{"formula": "AcCl3", "sg": "No. 176", "case": "Ac self-interstitial", "xc": "r2SCAN+rVV10 with HSE06 band edges", "E_ZPL (hole capture, initial charge +2) [eV]": 5.07, "reorganisation energy λ for hole capture by a centre of charge +2 [eV]": 0.58, "average vibrational quantum for hole capture by a center of charge +2 [meV]": 22, "lower-bound Huang-Rhys factor for capture of a hole by the defect with charge +2": 25.8, "classical barrier for nonradiative hole capture in charge state +2 [eV]": 8.74, "PL peak position for radiative hole capture by the +2 charge state [eV]": 4.49}
{"formula": "BeGeN2", "sg": "No. 33", "case": "vacant Ge site", "xc": "r2SCAN with HSE06 band edges", "remark": "further charges may be stable", "E_ZPL (hole capture, initial charge -2) [eV]": 2.54, "reorganisation energy λ for hole capture by a centre of charge -2 [eV]": 0.46, "average vibrational quantum for hole capture by a center of charge -2 [meV]": 81, "lower-bound Huang-Rhys factor for capture of a hole by the defect with charge -2": 5.7, "classical barrier for nonradiative hole capture in charge state -2 [eV]": 2.34, "PL peak position for radiative hole capture by the -2 charge state [eV]": 2.08}